DFT results

## tetragonal ZnBeSi$_{2}$P$_{4}$ (space group I$\bar{4}$, no. 82)
r2SCAN results
temperature derivative of the energy gap near 300 K at constant lattice parameters, from r2SCAN lattice dynamics: -0.286 meV/K